Calculated properties

At the DFT-PBEsol level, Ba2SnTiO6 in Fm-3m, cubic (under 3 GPa) shows a ρ of 6.791 g/cm^3, an average nearest-neighbour interatomic distance of 2.153 Å and an average nearest-neighbor distance at the 12-coordinate Ba site of 2.853 Å. According to PBE+D3(BJ), VPtSe4 in P2/m, monoclinic has a ρ of 7.760 g/cm^3, an average nearest-neighbour interatomic distance of 2.506 Å, an a-axis length of 5.351 Å, a lattice constant b of 3.571 Å, a unit-cell parameter c of 6.292 Å and a β (conventional cell) of 90.22 degrees. At the rev-vdW-DF2 level, ScB7N8 in Amm2, orthorhombic shows a ρ of 2.523 g/cm^3, an average nearest-neighbour interatomic distance of 1.481 Å, an a-axis length of 2.576 Å, a lattice constant b of 12.68 Å, a unit-cell parameter c of 9.379 Å and an average nearest-neighbor distance at the 3-coordinate Sc site of 1.877 Å. At the DFT-PBEsol level, MoWO5 in Amm2, orthorhombic shows a ρ of 6.522 g/cm^3, an average nearest-neighbour interatomic distance of 1.897 Å, an a-axis length of 3.788 Å, a lattice constant b of 3.723 Å, a unit-cell parameter c of 12.99 Å and an average distance from the Mo site to its first coordination shell of 1.888 Å.